Formula; Space group; Case; Method; Remark; log10 of the chlorine solubility (atoms per host atom) at 100 °C; log10 of the chlorine solubility (atoms per host atom) at 400 °C; log10 of the chlorine solubility (atoms per host atom) at 800 °C
gold; Fm-3m, no. 225; Cl bound to a monovacancy, equilibrium vacancies, 1 bar HCl + 1 bar H2, compound formation excluded; r2SCAN+rVV10 on rescaled r2SCAN geometries; not checked against measurements; -28.9; -17.9; -12.7